Computed values

Formula & Symmetry & System & Functional & Surface energy [J/m2] \\
\hline
Cs2PdSb2 & Cmcm & (010) surface, 22.6 Å film & PET-OMat-S (machine-learned potential) & 0.11 \\